Formula	Space group	Case	Method	Remark	Computed VBM–CBM gap [eV]
V2Ti2O7 (vanadium titanium oxide)	#12	-	MS0	-	1.25
ordered BaTe0.5Se0.5	#123	-	SCAN0	-	2.54
intermetallic RuCo5Al4	#123	at a pressure of 5 GPa	PBEsol+DMFT	-	0.00
BiSeCl	P21/m	-	DD-RSH-CAM	-	2.04
Pb4PSbBr2	#10	-	HSE06	-	0.00
Ca2RuAgO6 (calcium ruthenium silver oxide)	#146	-	PBEsol+DMFT	-	0.00
Sn4SiCGe4	#1	-	PBEsol	-	0.00
Hg3Zn5S6Te2	P3m1	-	r2SCAN	doubtful: the gap is so narrow that the bands may be crossed or inverted	0.12